hexagonal La4In5 intermetallic (P6_3/mcm) was studied in r2SCAN, where its n(In 5p) per atom summed over filled states equals 1.8 and its DOS-weighted average of E − EF over occupied In 5p states equals -1.56 eV.
Mn6RuIr (P4/m) was studied in r2SCAN, where its n(Mn 3d) per atom summed over filled states equals 5.6, its DOS-weighted average of E − EF over occupied Mn 3d states equals -3.29 eV, its n(Ru 4d) per atom summed over filled states equals 7.7, its DOS-weighted average of E − EF over occupied Ru 4d states equals -2.38 eV, its n(Ir 5d) per atom summed over filled states equals 8.2 and its DOS-weighted average of E − EF over occupied Ir 5d states equals -3.21 eV.
Within r2SCAN+rVV10, Rb2Ba3Cu2Sb2S10 (C2/m) is found to have a n(Rb 4p) per atom summed over filled states of 6.0, an occupied Rb 4p band center relative to the valence band maximum of -11.21 eV, a n(Ba 5p) per atom summed over filled states of 6.0, an occupied Ba 5p band center relative to the valence band maximum of -12.77 eV, a n(Cu 3d) per atom summed over filled states of 9.7 and an occupied Cu 3d band center relative to the valence band maximum of -1.89 eV.
triclinic CdMn2(P2O7)2 (P-1) was studied in r2SCAN+U, where its n(Cd 4d) per atom summed over filled states equals 10, its occupied Cd 4d band center relative to the valence band maximum equals -6.63 eV, its n(Mn 3d) per atom summed over filled states equals 4.8, its occupied Mn 3d band center relative to the valence band maximum equals -3.49 eV, its n(P 3p) per atom summed over filled states equals 1.1 and its occupied P 3p band center relative to the valence band maximum equals -5.88 eV.